W₄Rh in R3̄m was studied in r²SCAN+SOC, where its average volume per atom equals 16 Å3/atom.
Within HISS, CaRhSn in P4/nmm is found to have an average volume per atom of 23 Å3/atom.